First-principles data

Calculations on hexagonal gallium telluride with r2SCAN+rVV10 yield a nearest neighbours (Ga–Ga) of 2.43 Å and a nearest neighbours (Ga–Te) of 2.66 Å. With r2SCAN with HSE06 band edges, we obtain for an interstitial hydrogen atom (H_i) in zinc-blende beryllium telluride (at the allowed chemical potentials that minimize its formation energy) a formation energy with Fermi level in mid gap of 2.01 eV. With r2SCAN+rVV10, we obtain for GdOAt (P4/nmm, No. 129) an exfoliation energy of 17.2 meV/Å², an exfoliation energy of 46 meV/atom and a layer ionisation energy of 5.91 eV. With r2SCAN+rVV10 with HSE06 band edges, we obtain for a vacant sulfur site (Va_S) in ordered GeTe0.8S0.2 (Imm2, No. 44) (at the allowed chemical potentials that minimize its formation energy) (remark: further charges may be stable) a formation energy with Fermi level at valence band top (charge 0) of 0.50 eV, a formation energy with Fermi level at valence band top (charge -1) of 0.50 eV and a formation energy with Fermi level at valence band top (charge -2) of 0.50 eV. With r2SCAN with HSE06 band edges, we obtain for a bismuth interstitial (Bi_i) in Bi2Si2O7 (C2/m, No. 12) (remark: further charges may be stable) a zero phonon line (electron capture at charge +3) of 1.83 eV, a relaxation energy (electron capture at charge +3) of 1.31 eV, a mean phonon energy (electron capture at charge +3) of 34 meV and a classical barrier to nonradiative capture (electron capture at charge +3) of 0.05 eV. With HSE06, we obtain for the (001) surface of RbPrTe4 (P4/nbm) (ending in half a plane of Rb over 2 Te, from the bulk band edges) (remark: The ionisation energy lies outside the usual range, so it may be wrong; 4f levels left out) an ionization energy of 1.74 eV. With HSE06, we obtain for RbEr2Cu3S5(0 0 1) surface (Cmcm, No. 63) (top layer half a layer of RbCuS, then S, from the bulk band edges) (remark: 4f levels left out) an ionization energy of 4.52 eV. With r2SCAN, we obtain for the (001) surface of TiRhPtIn (I-4m2) (ending in half a plane of RhPt over TiIn) a surface energy of 1.89 J/m2. Calculations on a silicon dopant on a zinc site paired with an aluminum dopant on a zinc site (Si_Zn–Al_Zn) in zinc oxide with PBE0 yield a binding energy (positive if they attract) (Al_Zn(+1) + Si_Zn(+2) → Al_Zn–Si_Zn(+3)) of -1.16 eV. Calculations on a praseodymium dopant on a cadmium site (Pr_Cd) in Cd3BeS4 (I-42m, No. 121) (2a site, fractional coordinates 0, 0, 0, growth limit where the defect forms most readily) with r2SCAN with HSE06 band edges yield a formation energy with Fermi level in mid gap of 0.68 eV. Calculations on layered perovskite Li2La2Ti3O10(1 0 1) surface (top layer half a layer of O, then La, from the bulk band edges) with HSE06 yield an ionization energy of 6.33 eV. Calculations on a promethium dopant on an indium site (Pm_In) in ScInS2 (R-3m, No. 166) with HSE06 (remark: further charges may be stable; 4f levels left out) yield a transition level above valence band (+2/+1) of 0.82 eV, a transition level below conduction band (+2/+1) of 0.01 eV, a transition level above valence band (+1/0) of 0.83 eV and a transition level below conduction band (+1/0) of 0.00 eV.